Calculated properties

We ran DFT-r2SCAN on A15 Mo3Al [No. 223] and found that its density is 8.64 g/cm³, its energy relative to competing phases is -128 meV per atom, its cohesive energy per atom is 5.38 eV atom⁻¹ and its D(E_F) is 0.43 per eV per atom. Experiment gives it a density of 8.619 g/cm³ (X-ray).
We ran OFR2 on CoBe4 [No. 87] and found that its density is 3.87 g/cm³ and its D(E_F) is 0.26 per eV per atom.
When GaV2O6 [No. 8] is calculated with r²SCAN+U, the density is 3.97 g/cm³ and the energy relative to competing phases is 79 meV per atom.
When Al2GeO4 [Ama2] is calculated with DFT-r2SCAN, the density is 3.29 g/cm³, the energy relative to competing phases is 139 meV per atom and the cohesive energy per atom is 5.82 eV atom⁻¹.